Calculated properties

GdV(PO4)2 in C2, no. 5, at 300 K
functional: r2SCAN+U
lattice thermal conductivity along the a axis within a single 100 nm grain: 2.1 W/(m·K)
single-grain lattice thermal conductivity κl (b axis, 100 nm grain): 3.2 W/(m·K)
κL ∥ c (within one 100 nm grain): 2.1 W/(m·K)

HfCoP in Pnma, no. 62, holes
functional: HSE06 with spin–orbit coupling
Seebeck coefficient α for a doping density of 1e+18/cm³ at 300 K: -27 μV/K
Seebeck coefficient α for a doping density of 1e+19/cm³ at 300 K: -26 μV/K
Seebeck coefficient α for a doping density of 1e+20/cm³ at 300 K: -9 μV/K
Seebeck coefficient α for a doping density of 1e+21/cm³ at 300 K: 64 μV/K

BiMgO3 in R3, no. 146, electrons
functional: r2SCAN with spin–orbit coupling
remark: The undoped crystal's own electrons and holes change the coefficient by 10 μV/K or more up to 10¹⁸ per cm³ at 900 K, and the second set's often at heavier doping and lower temperature too. Those values hang on the gap, and on giving electrons and holes the same relaxation time. r2SCAN usually makes a gap too narrow. HSE06 gives these bands a gap of 1.97 eV
Seebeck coefficient α for a doping density of 1e+18/cm³ at 900 K: -654 μV/K
Seebeck coefficient α for a doping density of 1e+19/cm³ at 900 K: -492 μV/K
Seebeck coefficient α for a doping density of 1e+20/cm³ at 900 K: -298 μV/K
Seebeck coefficient α for a doping density of 1e+21/cm³ at 900 K: -124 μV/K

Bi3SbTe6 in R-3m, no. 166, holes
functional: r2SCAN with spin–orbit coupling
remark: The undoped crystal's own electrons and holes change the coefficient by 10 μV/K or more up to 10¹⁹ per cm³ at 300 K, up to 10²⁰ at 600 K and up to 10²⁰ at 900 K, and the second set's often at heavier doping and lower temperature too. Those values hang on the gap, and on giving electrons and holes the same relaxation time. r2SCAN usually makes a gap too narrow. HSE06 gives these bands a gap of 0.12 eV
maximum PF/τ at 300 K: 17 ×10¹⁰ W/(m K² s)
maximum PF/τ at 600 K: 32 ×10¹⁰ W/(m K² s)
maximum PF/τ at 900 K: 43 ×10¹⁰ W/(m K² s)